First-principles data

IrSi in Pnma, dissolved Cr, element-rich limits at μ_i = μ_i(pure element) or where a vacancy formation energy reaches zero, other compounds neglected; RPBE on r²SCAN geometries (remark: the same calculation in r2SCAN missed its lab check); Ir-rich equilibrium activation enthalpy of diffusion via V_Ir, with its most stable site as the zero of energy: 4.35 eV; equilibrium E_a for Ir-vacancy-assisted diffusion from the ground-state site, Si-rich: 3.02 eV
IrO2 in P42/mnm, dissolved Fe, element-rich limits at μ_i = μ_i(pure element) or where a vacancy formation energy reaches zero, other compounds neglected; RPBE on r²SCAN geometries (remark: the same calculation in r2SCAN missed its lab check; this route is in doubt); Ir-rich equilibrium activation enthalpy of diffusion via V_Ir, with its most stable site as the zero of energy: 6.01 eV; equilibrium E_a for Ir-vacancy-assisted diffusion from the ground-state site, O-rich: 4.18 eV